According to hybrid DFT (HSE06), BaTiPoO6 [#149] has a formation energy per atom of -2.05 eV per atom.
At the r²SCAN+rVV10 level, KZr2(AsO4)3 [R-3c] shows a formation energy per atom of -2.31 eV per atom.
At the r²SCAN+rVV10 level, LiGaH4 [I41/amd] shows a formation energy per atom of -0.14 eV per atom.
According to DFT-PBE, CuZnTeI [#156] has a formation energy per atom of -0.30 eV per atom.
At the DFT (r2SCAN) level, YScCo4Si4 [#123] shows a formation energy per atom of -0.74 eV per atom.
At the DFT (r2SCAN) level, Na2BaUOS4 [#71] shows a formation energy per atom of -1.96 eV per atom.
At the DFT (r2SCAN) level, KAg2AuO2 [#72] shows a formation energy per atom of -0.51 eV per atom.
According to DFT (r2SCAN), AgPbMgF7 [#74] has a formation energy per atom of -2.43 eV per atom.
At the r²SCAN+rVV10 level, CaAl2Si2-type BaCd2As2 [P-3m1] shows a formation energy per atom of -0.80 eV per atom.
At the DFT (r2SCAN) level, NiSi8 [#160] shows a formation energy per atom of -0.04 eV per atom.
At the HSE06+D3 level, Sb7As5O18 [#7] shows a formation energy per atom of -1.24 eV per atom.
According to DFT (r2SCAN), LaCrC2 [Pnma] has a formation energy per atom of -0.05 eV per atom.
At the DFT (r2SCAN) level, RbLa2CuTeSe3 [Cmcm] shows a formation energy per atom of -1.75 eV per atom.
According to DFT (r2SCAN), TcNiIr [#63] has a formation energy per atom of -0.11 eV per atom.
At the r²SCAN+rVV10 level, SrGaSn [#194] shows a formation energy per atom of -0.66 eV per atom.
At the DFT (r2SCAN) level, Li2Sn2O5 [#12] shows a formation energy per atom of -1.89 eV per atom.